First-principles data

| crystal | system | method | remark | isotropic ¹⁷⁷Hf hyperfine coupling a [MHz] | axial ¹⁷⁷Hf hyperfine coupling b (A∥ = a + 2b) [MHz] |
|---|---|---|---|---|---|
| monoclinic hafnium(IV) oxide | complex formed by the hydrogen interstitial and a sulfur atom occupying an oxygen lattice site (H_i–S_O), charge 0, spin 1/2, on the O site with 3 Hf at a mean 2.08 Å, about C1 symmetry, nucleus: Hf with 1 H at 1.98 Å, 6 O at 2.05 to 2.39 Å and 1 S at 2.39 Å, 1.98 Å from the atom with the most spin | r²SCAN on HSE06 geometries | this charge is never the stable one; the isotropic part lacks core polarization | -17.6 | 7.35 |